Calculated properties

| Formula | Symmetry | Theory | Remark | m_e* [m0] |
|---|---|---|---|---|
| SrZn₂Cl₄F₂ | C2/m | GGA-PBEsol | - | 0.43 |
| Al₃PAsSb | C222₁ | mBEEF | doubtful | 0.34 |
| Ca₃PbS₄ | P4/mmm | r²SCAN | - | 0.21 |
| Mg2HgZnSe4 | P-4m2 | r²SCAN | - | 0.15 |
| Li₂ZnGeTe₄ | I4̄ | HISS | - | 0.57 |
| CsSnO₆I | P312 | PBEsol+D3 | - | 0.62 |
| B₅N₄P | I4̄ | TASK | doubtful | 0.35 |
| AuAsO4 | I-4 | r²SCAN | - | 2.05 |